First-principles data

Mg$_{3}$Zn$_{8}$GaTe$_{12}$ [P1, No. 1]
functional: HSEsol
energy of formation: -0.6 eV per atom

Hf$_{15}$MoC$_{16}$ [R$\bar{3}$m, No. 166]
functional: r2SCAN
energy of formation: -1.0 eV per atom